First-principles data

tetragonal Ag2CuY3 in P4/mmm, No. 123 was studied in r²SCAN, where its product of resistivity and electron mean free path along the least favourable axis equals 14.7 ×10⁻¹⁶ Ω m².
Within r²SCAN, orthorhombic SnAlGaTa5 in Fmmm, No. 69 is found to have a product of resistivity and electron mean free path along the least favourable axis of 25.3 ×10⁻¹⁶ Ω m².
Within r²SCAN, rhombohedral Zn8Au6Mg in R-3, No. 148 is found to have a product of resistivity and electron mean free path along the least favourable axis of 12.4 ×10⁻¹⁶ Ω m².
orthorhombic Zn2RhCa2 in Immm, No. 71 was studied in r²SCAN, where its product of resistivity and electron mean free path along the least favourable axis equals 24.7 ×10⁻¹⁶ Ω m².
monoclinic AlNi2Y4Ge4 in C2/m, No. 12 was studied in r²SCAN, where its product of resistivity and electron mean free path along the least favourable axis equals 38.1 ×10⁻¹⁶ Ω m².
triclinic Tl6Hg2Te3 in P-1, No. 2 was studied in r2SCAN+rVV10, where its product of resistivity and electron mean free path along the least favourable axis equals 464 ×10⁻¹⁶ Ω m².
orthorhombic Zn2Au2Mg3 in Cmmm, No. 65 was studied in r²SCAN, where its product of resistivity and electron mean free path along the least favourable axis equals 14.6 ×10⁻¹⁶ Ω m².
rhombohedral Rh10BP4 in R-3m, No. 166 was studied in r²SCAN, where its product of resistivity and electron mean free path along the least favourable axis equals 17.0 ×10⁻¹⁶ Ω m².
Within r²SCAN, orthorhombic Cu3CoLa2 in Pmm2, No. 25 is found to have a product of resistivity and electron mean free path along the least favourable axis of 27.4 ×10⁻¹⁶ Ω m².
Within r²SCAN, tetragonal PtNi3U2Si4 in P-4m2, No. 115 is found to have a product of resistivity and electron mean free path along the least favourable axis of 35.1 ×10⁻¹⁶ Ω m².
Within r²SCAN, tetragonal Ir2MoV in P4/mmm, No. 123 is found to have a product of resistivity and electron mean free path along the least favourable axis of 7.14 ×10⁻¹⁶ Ω m².
orthorhombic PdZrMg2 in Cmcm, No. 63 was studied in r²SCAN, where its product of resistivity and electron mean free path along the least favourable axis equals 23.2 ×10⁻¹⁶ Ω m².
Within r²SCAN, tetragonal Pd7Hf in I4/mmm, No. 139 is found to have a product of resistivity and electron mean free path along the least favourable axis of 18.9 ×10⁻¹⁶ Ω m².
hexagonal VLaSi3 in P63/mmc, No. 194 was studied in r²SCAN, where its product of resistivity and electron mean free path along the least favourable axis equals 148 ×10⁻¹⁶ Ω m².
tetragonal FeMo3V4 in P4/mmm, No. 123 was studied in r²SCAN, where its product of resistivity and electron mean free path along the least favourable axis equals 23.1 ×10⁻¹⁶ Ω m².
Within r2SCAN+rVV10, monoclinic Y6As5 in C2/m, No. 12 is found to have a product of resistivity and electron mean free path along the least favourable axis of 46.3 ×10⁻¹⁶ Ω m².